DFT results

compound & symmetry & system & theory & remark & result \\
\hline
β-Si3N4 & P63/m & Ge on Si's site next to a vacancy of N, on the N site with 3 Si neighbours at a mean 1.74 Å, net spin 1 μB at charge -2 and 0 μB at charge -3, in a metastable form at charge -3 & r²SCAN & such values missed their lab check & emission width at 0 K (hole capture at charge -3) 0.54 eV \\
the aqueous reaction HF + In(OH)2(NH2)(H2O) → NH3 + InF(OH)2(H2O) & - & undissociated molecules at 1 mol/L in pure water, no explicit solvent & ωB97M-V/C-PCM//B3LYP-D4 & checked against only a few measurements & Gibbs energy of reaction at 25 °C -4.4 kJ/mol \\
a-InGaZnO (In:Ga:Zn = 1:1:4) & - & O atom (bonded to 1 Ga and 3 Zn; 3.73 Å from the defect) at interstitial H (charge +1; as a hydroxyl; nearest metals In at 2.5 Å, Zn at 2.5 Å, Zn at 2.5 Å, Zn at 2.7 Å and In at 2.8 Å) & r²SCAN & not checked against measurements; a learned potential made the glass; includes a lasting rearrangement of the glass; without the cell's charged background, about 0.2 eV higher per unit of positive charge; with the core hole its sign may differ & initial-state O 1s binding-energy shift (relative to its element's mean in the defect-free film) -0.09 eV; initial-state O 1s binding-energy shift (relative to the same atom without the defect) 0.34 eV \\
H-terminated 4H-SiC(0001) (one H per surface Si atom) & - & reaction Si-H* + Hf(NMe2)4 → Si-NMe2* + HfH(NMe2)3 (Hf(NMe2)4 = tetrakis(dimethylamido)hafnium), A = 0.98 nm², P = 10 Pa & transition-state theory on rev-vdW-DF2//r²SCAN+rVV10 & this method missed its lab check on sticking probabilities; on the hexagonally stacked one of this polytype's two terraces; with estimated vibrations & log10 of the net rate per site in s⁻¹, ignoring competing reactions (150 °C) -24.0; log10 of the net rate per site in s⁻¹, ignoring competing reactions (250 °C) -20.4; log10 of the net rate per site in s⁻¹, ignoring competing reactions (350 °C) -18.0; log10 of the net rate per site in s⁻¹, ignoring competing reactions (450 °C) -16.2 \\
gas-phase ion-pair formation e⁻ + SiHMeCl2 → SiMeCl2⁺ + H⁻ + e⁻ & - & - & r²SCAN-D4//ωB97X-D3(BJ) & not checked against measurements & thermochemical threshold energy at 0 K 10.39 eV \\
a-InGaZnO (In:Ga:Zn = 3:2:1) & - & O atom (bonded to 2 Ga and 1 Zn; 3.42 Å from the defect) at an O vacancy holding one H (charge +1; as H on metal; the missing O was bonded to 2 In, 1 Ga and 1 Zn; nearest metals Ga at 1.9 Å, Zn at 2.5 Å, In at 2.7 Å, In at 3.1 Å and In at 3.6 Å) & HSE06 on r²SCAN geometries & such values missed their lab check; a learned potential made the glass & quadrupole coupling C_Q of ¹⁷O 3.26 MHz \\
electron-impact polar dissociation of PI gas to I⁻ + P⁺ & - & - & PBE0-D3(BJ)//ωB97X-D3(BJ) & not checked against measurements & thermochemical threshold energy at 0 K 9.88 eV \\
C & Fd-3m & Be on C's site, in its lowest form at each charge & HSE06 & - & change in formation energy at a hydrostatic volume change of -1.5% (charge -1, Fermi level at the valence band top) 180 meV; change in formation energy at a hydrostatic volume change of +1.5% (charge -1, Fermi level at the valence band top) -181 meV; change in formation energy at -2% biaxial strain in the (001) plane in the most favourable orientation (charge -1, Fermi level at the valence band top) 192 meV; change in formation energy at +2% biaxial strain in the (001) plane in the most favourable orientation (charge -1, Fermi level at the valence band top) -736 meV; change in formation energy at -1% strain under uniaxial stress along [110] in the most favourable orientation (charge -1, Fermi level at the valence band top) 10 meV; change in formation energy at +1% strain under uniaxial stress along [110] in the most favourable orientation (charge -1, Fermi level at the valence band top) -195 meV \\
free-standing (100) slab of polar orthorhombic (Pca21) ZrO$_{2}$ with 8 cation layers & - & polar axis [001], H$_{2}$O-covered surfaces (2 H$_{2}$O/26 Å² each) & one-shot HSE06 on r²SCAN+rVV10 orbitals and geometries & not checked against measurements; sensitive to the arrangement of H; the k-mesh can miss a band edge & electron affinity (from the bulk band edge, mean of both faces) 1.44 eV \\
Si(111):H with a single H on every topmost Si atom & - & surface Si atom (bonded to H and 3 Si; 0.9 Å below the adsorbate-free surface's top heavy atom) beside reacted NF3 (split into F2N (on Si) and F (on Si)), at a coverage of 0.87/nm² & r²SCAN on r²SCAN+rVV10 geometries & other products may be lower & Bader charge of Si (ground state) 0.31 e; Bader charge of Si (with the core hole, counting its charge) -0.87 e \\
gas-phase reaction SiCl(CH3)3 + SiH3OSiOSiH3 → Si(CH3)3(SiCl(OSiH3)2) & - & second reactant: a molecular model of a twofold Si, which is a silylene; surface modeled: silica & ωB97X-D3(BJ) & - & reaction entropy at 298 K and 1 bar -157.5 J/(mol K); zero-point contribution to the reaction enthalpy 5.4 kJ/mol \\
methyl-terminated amorphous SiO$_{2}$ (model SiOCH, 2.8 Si-CH$_{3}$ nm⁻² and 1.4 OH nm⁻²) with MoOCl$_{4}$ chemisorbed via O-H* + MoOCl$_{4}$ → O-MoOCl$_{3}$* + HCl & - & H2 adsorbed, A = 1.45 nm² per cell & ωB97M-V//r²SCAN+rVV10 & not checked against measurements; one patch of a glass that a learned potential made; the reference surface relaxed to a lower form; the slab may have a lower form & molecular adsorption energy (negative if bound) -0.09 eV \\
CH3C(CH3)NH adsorbed on Si-terminated hexagonal MoSi2(10-11) & - & - & detailed balance with unit sticking on rev-vdW-DF2 & this method missed its lab check on binding energies & log10 of the desorption rate constant in s⁻¹ (200 °C) -0.8; log10 of the desorption rate constant in s⁻¹ (300 °C) 2.6; log10 of the desorption rate constant in s⁻¹ (400 °C) 5.0 \\
HfO$_{2}$ in the tetragonal P42/nmc phase with 9.38% silicon substitution on the cation sublattice & - & σ = 0, single SQS configuration, Hf$_{29}$Si$_{3}$O$_{64}$ & LDA & not checked against measurements; the tetragonal cell is distorted, and is tetragonal only on average & shortest edge of the pseudocubic cell 4.969 Å; middle edge of the pseudocubic cell 4.979 Å; longest edge of the pseudocubic cell 5.146 Å \\
the gas-phase reaction Ca(dmamp)2 → Ca(dmamp) + dmamp & - & dmamp: 1-dimethylamino-2-methyl-2-propoxo & a collision-limit estimate on ωB97M(2)//PBE0-D3(BJ) & not checked against measurements & log10 of an upper bound on the high-pressure rate constant in s⁻¹ (200 °C) -29.5; log10 of an upper bound on the high-pressure rate constant in s⁻¹ (300 °C) -20.7; log10 of an upper bound on the high-pressure rate constant in s⁻¹ (400 °C) -14.5 \\
free-standing (111) slab of polar orthorhombic (Pca21) HfO$_{2}$ with 3 cation layers & - & polarization along c, 1 F⁻ adsorbed on the positive surface and 1 O replaced by F on the negative surface per 45 Å² cell & LDA on r²SCAN+rVV10 geometries & not checked against measurements & surface energy (mean of both faces, relative to the crystal and free HF and H2O at 0 K) 1.0 J/m2; energy relative to the bulk monoclinic (P21/c) phase and free HF and H2O at 0 K 536.6 meV per cation; energy of the crystal that it was cut from relative to the bulk monoclinic (P21/c) phase 48.6 meV per cation; energy change from the bare film (per pair of charges put on the faces, taking up HF and giving off H2O, negative if favorable) -3.050 eV; vacuum level at the polarization's positive face minus that at its negative face 0.49 eV \\
Rh$_{2}$B & Pnma & after r2SCAN structural relaxation, unit cell with b < a < c & r²SCAN & - & ballistic conductance per area (across the (111) plane) 0.629 ×10¹⁵ S/m² \\
Σ51 (1 1 10)[1-10] symmetric tilt grain boundary in bcc Mo & - & - & r²SCAN & not checked against measurements & work of separation 5.12 J/m² \\
NH$_{3}$* on Si-terminated NbSi$_{2}$(10$\bar{1}$2) & - & - & detailed balance with unit sticking on r²SCAN+rVV10//rev-vdW-DF2 & the same calculation in rev-vdW-DF2 missed its lab check on binding energies & log10 of the desorption rate constant in s⁻¹ (200 °C) 6.5; log10 of the desorption rate constant in s⁻¹ (300 °C) 8.1; log10 of the desorption rate constant in s⁻¹ (400 °C) 9.2 \\
YAl3N4 & Cm & Ni on Y's site, an ordered alloy, in the growth that favours it most, with chemical potentials relative to the elements of 0 eV for Ni and -2.89 eV for Y & r²SCAN with HSE06 band edges & the host itself is unstable; the chemical potentials are unsure; not checked against measurements & formation energy with Fermi level in mid gap 0.36 eV \\
InP (110) surface, bare before adsorption, with 1.4 × 10¹⁴ H atoms/cm² adsorbed & - & surface area of 1.47 nm² per cell & r²SCAN+rVV10 & this method missed its lab check on level shifts & highest occupied level of the slab's upper half (relative to vacuum) -5.06 eV; lowest unoccupied level of the slab's upper half (relative to vacuum) -3.70 eV \\
an isolated pair of neutral Ge and Pb atoms & - & lowest electronic state found, spin-unrestricted & scalar-relativistic r²SCAN & - & net number of unpaired spins (0.35 Å apart) 2; net number of unpaired spins (0.5 Å apart) 2; net number of unpaired spins (0.6 Å apart) 2; net number of unpaired spins (0.7 Å apart) 2; net number of unpaired spins (0.8 Å apart) 0.00; net number of unpaired spins (0.9 Å apart) 0.00 \\
periodic (001) heterostructure of rutile-structured TiO$_{2}$ and SiO$_{2}$ & - & orthorhombic Amm2, 3:3 cation planes per period, zero-stress geometry, ideal rutile frame with a ≤ b & r²SCAN+rVV10 & not checked against measurements; undoped rutile TiO2 comes out much too soft & mean polar displacement of Ti along a 0.108 Å; mean polar displacement of Ti along b 0.108 Å; mean polar displacement of Ti along c 0.000 Å \\
a-InGaZnO (In:Ga:Zn = 10:1:1) & - & O atom (bonded to 3 In; to 4 In without the defect; 3.80 Å from the defect) at an O vacancy (charge +2; the missing O was bonded to 3 In; nearest metals In at 2.3 Å, In at 2.3 Å, In at 2.5 Å, In at 3.1 Å and In at 3.2 Å) & r²SCAN & not checked against measurements; a learned potential made the glass; without the cell's charged background, about 0.2 eV higher per unit of positive charge; with the core hole its sign may differ & initial-state O 1s binding-energy shift (relative to its element's mean in the defect-free film) -0.14 eV; initial-state O 1s binding-energy shift (relative to the same atom without the defect) -0.19 eV \\
clean Ru(0001) & - & ordered monolayer of the phosphonic acid C11H25O3P (R-PO(OH)2 → RPO3H* + ½ H2, R = undecyl), grafting density 4.54 molecules/nm², 2 per simulation cell & optB88-vdW on rev-vdW-DF2 geometries & not checked against measurements; noisy by about 0.05 eV & work function of the uncoated surface 5.32 eV \\
clean AlAs (110) facet & - & reaction Ga (adatom) + Al (top layer) → Ga (top layer) + Al (adatom) (an adatom's exchange into the top layer), A = 1.36 nm² per surface cell & r²SCAN+rVV10 & not checked against measurements & activation barrier 1.44 eV; reverse barrier 0.80 eV \\
gas-phase dissociative electron attachment e⁻ + P(OEt)3 → P(OEt)2 + OEt⁻ & - & - & ωB97M-V//ωB97X-D3(BJ) & not checked against measurements & thermochemical threshold energy at 0 K 2.39 eV \\
H interstitial near Si$_{3}$N$_{4}$ on both polar faces of GaN & - & 0.2 Å into the amorphous Si3N4 from interface 2, the N face, (000-1), of GaN against Si3N4, bonded to 1 N at charge +1, bonded to 1 N at charge -1 & HISS & one site in one model; shallow levels aren't counted; the H stays a proton, with its electrons on the stack's own atoms; its depth differs with its charge & stable charge with the Fermi level at the VBM of GaN 1 e; stable charge with the Fermi level at the CBM of GaN -1 e \\
Co(0001) whose terrace holds 1.2 Cl atoms per nm² & - & etch step *CoCl2 + *Cl → CoCl3(g) (the Co is an adatom, and takes Cl from the terrace), surface area of 0.84 nm² per cell & rev-vdW-DF2//r²SCAN+rVV10 & not checked against measurements; a higher saddle may lie on the way; the saddle may be that of another motion & activation barrier 0.47 eV; reverse barrier (from the adsorbed products) 0.13 eV \\
bixbyite In$_{2}$O$_{3}$ & - & substitutional As impurity at the O site, defect charge +1, As in a relaxed off-site position, scattering by free carriers excluded, 1e20 defects per cm³ & PBEsol (partly with r²SCAN force constants) + T-matrix and Boltzmann transport & the same calculation in r2SCAN missed its lab check on dopants that give free carriers & mean phonon-defect scattering rate from the mass change alone (0.5 THz) 0.0045 ns⁻¹; mean phonon-defect scattering rate from the mass change alone (1 THz) 0.074 ns⁻¹; mean phonon-defect scattering rate from the mass change alone (1.5 THz) 0.41 ns⁻¹; mean phonon-defect scattering rate from the mass change alone (2 THz) 1.6 ns⁻¹; mean phonon-defect scattering rate from the mass change alone (3 THz) 5.5 ns⁻¹; mean phonon-defect scattering rate from the mass change alone (4 THz) 8.9 ns⁻¹ \\
monoclinic (P21/c) Hf0.5Zr0.5O2 with Y on 12.5% of the cation sites and Nb on 12.5% of the cation sites & - & stress-free, one quasi-random Hf12Zr12Y4Nb4O64 cell & HSE06 on r²SCAN+rVV10 geometries & not checked against measurements & energy relative to the polar Pca21 phase -44.6 meV per formula unit \\
RuAl & Pm$\bar{3}$m & randomly located aluminum vacancy defects (V_Al), defect-to-lattice-site ratio 11.8:100, corresponding to 24% of the aluminum positions & PBEsol & - & density 8.14 g/cm³; volume change from the perfect crystal with as many sites (uncertain by 0.5 points or more) -5.9 % \\